DFT results

tetragonal SrAl$_{4}$ (I4/mmm) | DFT (PBEsol) | density of states within about 0.2 eV of the Fermi level 0.256 states/eV per atom | Drude plasma energy (mean over directions) 4.389 eV | Drude plasma energy (in the basal plane) 5.045 eV | resistivity times mean free path, ρλ (mean over directions) 20.39 10⁻¹⁶ Ω m² | resistivity times mean free path, ρλ (in the basal plane) 15.99 10⁻¹⁶ Ω m²
tetragonal YRh$_{2}$Si$_{2}$ (I4/mmm) | DFT (PBEsol) | density of states within about 0.2 eV of the Fermi level 0.425 states/eV per atom | Drude plasma energy (mean over directions) 4.277 eV | Drude plasma energy (in the basal plane) 3.671 eV | Drude plasma energy (along c) 5.286 eV | resistivity times mean free path, ρλ (mean over directions) 15.20 10⁻¹⁶ Ω m² | resistivity times mean free path, ρλ (in the basal plane) 18.85 10⁻¹⁶ Ω m²